{"formula": "Tl4Bi", "sg": "R-3m", "case": "(0001) surface", "xc": "r2SCAN", "remark": "on the first side of (0001), nearest to Tl", "DFT-r2SCAN reaction barrier for H2 dissociation starting from the free molecule and clean surface [eV]": 1.7, "r2SCAN energy of H2 fragments coadsorbed on neighboring sites [eV]": 1.21, "ETS for H2 dissociation in r2SCAN [eV]": 1.70}
{"formula": "Ta2Co", "sg": "I4/mcm", "case": "(211) surface", "xc": "the study of a molecule's splitting in DFT (r2SCAN, on a path from the gas that only a learned potential relaxed)", "remark": "on (211)", "DFT-r2SCAN reaction barrier for H2 dissociation starting from the free molecule and clean surface [eV]": 0}
{"formula": "GdHgCd2", "sg": "Cmcm", "case": "(010) surface", "xc": "r2SCAN", "remark": "on (010), next to Cd and Gd", "DFT-r2SCAN reaction barrier for H2 dissociation starting from the free molecule and clean surface [eV]": 0.36, "r2SCAN energy of H2 fragments coadsorbed on neighboring sites [eV]": 0.06, "ETS for H2 dissociation in r2SCAN [eV]": 0.36}
{"formula": "ordered Hf2.5Zr2.5Ga3(100) surface", "sg": "No. 38", "xc": "r2SCAN", "remark": "on the ZrGa side of (100), with the saddle 0.25 eV below the gas", "DFT-r2SCAN reaction barrier for H2 dissociation starting from the free molecule and clean surface [eV]": 0}
{"formula": "Sc3Ni6Ge2(110) surface", "sg": "No. 229", "xc": "r2SCAN", "remark": "on the ScNiGe side of (110), with the saddle 0.05 eV below the gas", "DFT-r2SCAN reaction barrier for H2 dissociation starting from the free molecule and clean surface [eV]": 0}
{"formula": "Cu2Sb-type manganese aluminum germanide(001) surface", "sg": "No. 129", "xc": "r2SCAN", "remark": "on (001), next to Al and Ge", "DFT-r2SCAN reaction barrier for H2 dissociation starting from the free molecule and clean surface [eV]": 0.46, "r2SCAN energy of H2 fragments coadsorbed on neighboring sites [eV]": -0.17, "ETS for H2 dissociation in r2SCAN [eV]": 0.46}
{"formula": "TaFe2B2(111) surface", "sg": "No. 127", "xc": "r2SCAN", "remark": "on (111), with the saddle 0.56 eV below the gas", "DFT-r2SCAN reaction barrier for H2 dissociation starting from the free molecule and clean surface [eV]": 0}
{"formula": "La3Te2S(11-20) surface", "sg": "No. 164", "xc": "r2SCAN", "remark": "on (11−20), with the saddle 0.23 eV below the gas", "DFT-r2SCAN reaction barrier for H2 dissociation starting from the free molecule and clean surface [eV]": 0}
{"formula": "Zr3ZnN(130) surface", "sg": "No. 63", "xc": "r2SCAN", "remark": "on (130), with the saddle 0.30 eV below the gas", "DFT-r2SCAN reaction barrier for H2 dissociation starting from the free molecule and clean surface [eV]": 0}
{"formula": "Mg4PtCu", "sg": "I422", "case": "(110) surface", "xc": "r2SCAN", "remark": "on the first side of (110), next to Cu", "DFT-r2SCAN reaction barrier for H2 dissociation starting from the free molecule and clean surface [eV]": 0.403, "ETS for H2 dissociation in r2SCAN [eV]": 0.40}
{"formula": "SbSe2", "sg": "C2/m", "case": "(001) surface", "xc": "r2SCAN", "remark": "on (001), next to Se", "DFT-r2SCAN reaction barrier for H2 dissociation starting from the free molecule and clean surface [eV]": 1.131, "r2SCAN energy of H2 fragments coadsorbed on neighboring sites [eV]": 0.36, "ETS for H2 dissociation in r2SCAN [eV]": 1.13}
{"formula": "AgSbTe(100) surface", "sg": "No. 12", "xc": "r2SCAN", "remark": "on (100), next to Sb and Te", "DFT-r2SCAN reaction barrier for H2 dissociation starting from the free molecule and clean surface [eV]": 1.263, "r2SCAN energy of H2 fragments coadsorbed on neighboring sites [eV]": 1.11, "ETS for H2 dissociation in r2SCAN [eV]": 1.26}
{"formula": "Pd2AuH2", "sg": "I4/mmm", "case": "(001) surface", "xc": "r2SCAN", "remark": "on (001), nearest to Pd", "DFT-r2SCAN reaction barrier for H2 dissociation starting from the free molecule and clean surface [eV]": 0.09, "r2SCAN energy of H2 fragments coadsorbed on neighboring sites [eV]": -0.25}
{"formula": "Zr5Sn3N(11-22) surface", "sg": "No. 193", "xc": "the study of a molecule's splitting in DFT (r2SCAN, on a path from the gas that only a learned potential relaxed)", "remark": "on (11−22)", "DFT-r2SCAN reaction barrier for H2 dissociation starting from the free molecule and clean surface [eV]": 0}
{"formula": "Fe2Co5(401) surface", "sg": "No. 12", "xc": "r2SCAN", "remark": "on (401)", "DFT-r2SCAN reaction barrier for H2 dissociation starting from the free molecule and clean surface [eV]": 0}
{"formula": "YScO2(01-12) surface", "sg": "No. 166", "xc": "r2SCAN", "remark": "on (01−12), with the saddle 0.09 eV below the gas", "DFT-r2SCAN reaction barrier for H2 dissociation starting from the free molecule and clean surface [eV]": 0}
{"formula": "GeAsSe", "sg": "Pnna", "case": "(001) surface", "xc": "r2SCAN", "remark": "on (001), next to Ge and Se", "DFT-r2SCAN reaction barrier for H2 dissociation starting from the free molecule and clean surface [eV]": 1.936, "r2SCAN energy of H2 fragments coadsorbed on neighboring sites [eV]": 1.31, "ETS for H2 dissociation in r2SCAN [eV]": 1.94}
{"formula": "Sc11Ge10", "sg": "I4/mmm", "case": "(101) surface", "xc": "r2SCAN", "remark": "on the ScGe side of (101), with the saddle 0.17 eV below the gas", "DFT-r2SCAN reaction barrier for H2 dissociation starting from the free molecule and clean surface [eV]": 0}
{"formula": "Be2Sn2As3P", "sg": "C2", "case": "(101) surface", "xc": "r2SCAN", "remark": "on (101), nearest to As and Sn", "DFT-r2SCAN reaction barrier for H2 dissociation starting from the free molecule and clean surface [eV]": 0.244, "ETS for H2 dissociation in r2SCAN [eV]": 0.24}
{"formula": "Zr2AlN MAX phase(10-10) surface", "xc": "r2SCAN", "remark": "on (10−10), with the saddle 0.18 eV below the gas", "DFT-r2SCAN reaction barrier for H2 dissociation starting from the free molecule and clean surface [eV]": 0}
{"formula": "Zr5Sn3Si", "sg": "P63/mcm", "case": "(10-10) surface", "xc": "the study of a molecule's splitting in DFT (r2SCAN, on a path from the gas that only a learned potential relaxed)", "remark": "on (10−10)", "DFT-r2SCAN reaction barrier for H2 dissociation starting from the free molecule and clean surface [eV]": 0}
{"formula": "Th3P4-type Nd3Se4(211) surface", "xc": "r2SCAN", "remark": "on the first side of (211), with the saddle 0.02 eV below the gas", "DFT-r2SCAN reaction barrier for H2 dissociation starting from the free molecule and clean surface [eV]": 0}
{"formula": "FeCo2Al4(101) surface", "sg": "No. 139", "xc": "r2SCAN", "remark": "on the FeCoAl2 side of (101), nearest to Co", "DFT-r2SCAN reaction barrier for H2 dissociation starting from the free molecule and clean surface [eV]": 0.041, "ETS for H2 dissociation in r2SCAN [eV]": 0.04}
{"formula": "La5RuTe4(001) surface", "sg": "No. 87", "xc": "r2SCAN", "remark": "on (001), with the saddle 0.07 eV below the gas", "DFT-r2SCAN reaction barrier for H2 dissociation starting from the free molecule and clean surface [eV]": 0}